Calculated properties

Nd-doped monoclinic ZrO2 (P21/c) with Nd on 6.25% of cation sites and charge-compensating vacancies on 1.56% of O sites, epitaxially strained to the (111) plane of the polar phase at 0% biaxial strain, in its own lowest-energy orientation, single Zr30Nd2O63 SQS / r2SCAN+rVV10 (remark: not checked against measurements) / energy relative to the polar Pca21 film: 59.8 meV per formula unit